Simulation summary

[PET-MAD-S 1.6 (machine-learned potential)] rhombohedral CoOPdS (No. 160), +2% biaxial strain parallel to (11-20), zero out-of-plane strain: elastic strain energy = 13.20 meV atom⁻¹, average in-plane normal stress (+ tensile, − compressive) = 7.955 GPa
[MACE-MPA-0 (machine-learned potential)] monoclinic Ir2Co5Ni intermetallic (No. 12), [100] axis strained uniaxially by +1.6%: elastic strain energy = 3.129 meV atom⁻¹, stress along the uniaxial loading direction (positive for tension) = 5.130 GPa
[LDA] monoclinic tantalum tungsten sulfide (TaW3S8) (No. 8), (100)-plane biaxial strain: +1%: elastic strain energy = 3.088 meV atom⁻¹, average in-plane normal stress (+ tensile, − compressive) = 2.978 GPa
[GGA-PBEsol] monoclinic LaO4Ta, [100] axis strained uniaxially by +1.5%: elastic strain energy = 1.205 meV atom⁻¹, stress along the uniaxial loading direction (positive for tension) = 2.150 GPa
[MEAM (force field)] wurtzite AlN, strained +1.2% in shear between [0001] and [11-20]: elastic strain energy = 0.324 meV atom⁻¹, shear stress = 0.829 GPa
[HSE] trigonal GeMgN2 (No. 156), [0001] axis strained uniaxially by -0.8% (remark: doubtful: it includes the strain energy of another functional's geometry): elastic strain energy = -1.197 meV atom⁻¹
[LDA] O3-CoLiO2, [0001] axis strained uniaxially by +1.5%: elastic strain energy = 0.971 meV atom⁻¹, stress along the uniaxial loading direction (positive for tension) = 3.097 GPa
[GGA-PBE] CdLu2S4 thiospinel, (001)-plane biaxial strain: +1.6%: elastic strain energy = 2.726 meV atom⁻¹, average in-plane normal stress (+ tensile, − compressive) = 1.194 GPa